Computed values

At the DFT-PBEsol level, ZrIr2Li (space group P4/mmm) shows an ab-plane ρ × λ of 8.374 10⁻¹⁶ Ω m², a bulk resistivity × MFP, c direction of 17.73 10⁻¹⁶ Ω m², a ν (Hill average) of 0.334, a longitudinal wave velocity of the polycrystalline aggregate of 4.571 km/s, a speed of sound (shear waves, polycrystal) of 2.282 km/s and a Debye temperature from elastic wave velocities of 310.0 K. According to DFT-PBEsol, YRu2AsSi (space group I4mm, No. 107) has an ab-plane ρ × λ of 19.90 10⁻¹⁶ Ω m², a bulk resistivity × MFP, c direction of 9.657 10⁻¹⁶ Ω m², a ν (Hill average) of 0.270, a longitudinal wave velocity of the polycrystalline aggregate of 5.991 km/s, a speed of sound (shear waves, polycrystal) of 3.362 km/s and a Debye temperature from elastic wave velocities of 436.7 K. According to DFT-PBEsol, NbRu2 (space group I4/mmm, No. 139) (on the lattice of MoRu2) has an ab-plane ρ × λ of 5.991 10⁻¹⁶ Ω m² and a bulk resistivity × MFP, c direction of 10.76 10⁻¹⁶ Ω m². According to DFT-r2SCAN, TaCu2 (space group I4/mmm, No. 139) has an ab-plane ρ × λ of 5.106 10⁻¹⁶ Ω m² and a bulk resistivity × MFP, c direction of 8.140 10⁻¹⁶ Ω m². According to SOGGA, VNbC (space group R3m, No. 160) has an ab-plane ρ × λ of 10.33 10⁻¹⁶ Ω m² and a bulk resistivity × MFP, c direction of 9.282 10⁻¹⁶ Ω m². At the optB86b-vdW level, fcc Ag (-1.5% biaxial strain in the (111) plane) shows an ab-plane ρ × λ of 8.344 10⁻¹⁶ Ω m², a bulk resistivity × MFP, c direction of 8.529 10⁻¹⁶ Ω m² and a mean biaxial stress (tension positive) of -3.329 GPa. According to DFT-r2SCAN, TaNiSi (space group F-43m, No. 216) (+1% biaxial strain in the (001) plane) has an ab-plane ρ × λ of 9.501 10⁻¹⁶ Ω m², a bulk resistivity × MFP, c direction of 9.583 10⁻¹⁶ Ω m², a strain energy per atom of 2.713 meV atom⁻¹ and a mean biaxial stress (tension positive) of 2.908 GPa. According to DFT-PBEsol, BaPd3Au2 (space group P6/mmm, No. 191) has an ab-plane ρ × λ of 21.68 10⁻¹⁶ Ω m², a bulk resistivity × MFP, c direction of 13.11 10⁻¹⁶ Ω m², a ν (Hill average) of 0.320, a longitudinal wave velocity of the polycrystalline aggregate of 3.880 km/s, a speed of sound (shear waves, polycrystal) of 1.995 km/s and a Debye temperature from elastic wave velocities of 245.8 K. At the DFT-PBEsol level, BaLa (space group P-3m1, No. 164) shows an ab-plane ρ × λ of 16.27 10⁻¹⁶ Ω m², a bulk resistivity × MFP, c direction of 13.56 10⁻¹⁶ Ω m², a ν (Hill average) of 0.286, a longitudinal wave velocity of the polycrystalline aggregate of 2.205 km/s, a speed of sound (shear waves, polycrystal) of 1.206 km/s and a Debye temperature from elastic wave velocities of 113.7 K. At the DFT-r2SCAN level, Sc2SbTe (space group R-3m) shows an ab-plane ρ × λ of 16.05 10⁻¹⁶ Ω m² and a bulk resistivity × MFP, c direction of 19.26 10⁻¹⁶ Ω m². At the DFT-r2SCAN level, Si2CGe (space group P3m1, No. 156) shows an ab-plane ρ × λ of 26.40 10⁻¹⁶ Ω m² and a bulk resistivity × MFP, c direction of 58.53 10⁻¹⁶ Ω m². According to GAM, YAlGe (space group P-6m2, No. 187) (remark: doubtful: it relaxed to a cell whose proportions differ from the given one's by over 8%) has an ab-plane ρ × λ of 17.21 10⁻¹⁶ Ω m² and a bulk resistivity × MFP, c direction of 8.097 10⁻¹⁶ Ω m².